First-principles data

[DFT-HSE06] La₂InGaO₆ in P2₁/c: enthalpy of mixing ΔH_mix from the Pnma end members LaInO₃ and LaGaO₃ = 15.76 meV atom⁻¹
[DFT-r2SCAN] Zr6VGa2 in P-62m, (10-10) surface, 6.5 Å film: surface energy γ = 1.85 J/m^2
[DFT-HSE06] Li₄CuCl₅ in R3m, Br_Cl center (site 5 of 5), dopant: Br, 6.67%: lattice parameter a = 3.888 Å, lattice constant c = 47.48 Å, average bond length at the dopant site (4 nearest neighbors) = 2.485 Å, volumetric strain based on volume per atom = 1.223 %
[DFT-PBEsol] Ta₂WVS₈ in Pmm2: density of states N(E) averaged over approximately EF ± 0.4 eV = 0.445 states/eV per atom, degree of spin polarisation around EF = -8.65 %, largest local magnetic moment (spin contribution) = 1.319 μ_B